DFT results

We ran r²SCAN+D3(BJ) on Rb₄CdP₂ (R-3m) (remark: doubtful: it includes the strain energy of another functional's geometry) and found that its energy of formation is -0.4 eV/atom. We ran BEEF-vdW on a Mn_{Ag} center in Na₂AgSbCl₆ (R3) (1-in-4 replacement) (remark: doubtful: it includes the strain energy of another functional's geometry) and found that its substitution energy is 0.2 eV. When the (100) surface of SrPtZn (P4/nmm) (4.3 Å film) is calculated with GAM, the work function is 2.7 eV. When the (11-20) surface of NiPtO3 (R-3) (7.7 Å film) is calculated with AM05 (remark: not the ground state), the net moment is 0.3 μB/atom. We ran HSE on the In₂Ga₂BAs₅(11-20) surface (R3m) (6.0 Å slab) and found that its theoretical smallest direct gap is 0.692 eV. We ran GGA-PBEsol on a Vac_{Cd}⁰ center in CdHgZn₂Te₄ (Amm2) (32-atom supercell, referenced to the pure elements) (remark: doubtful) and found that its defect formation energy is 2.2 eV. When a Vac_{O}⁰ center in SrSbAsO₆ (P312) (27-atom simulation cell) is calculated with HSE, the mean outward shift of the defect site's first shell of neighbours is 0.025 Å and the largest shift of a host atom is 0.476 Å. We ran HSE on a Cd_{Mg} center in MgScCu₂ (Fm-3m) (1-in-8 replacement) and found that its substitution energy is -0.1 eV.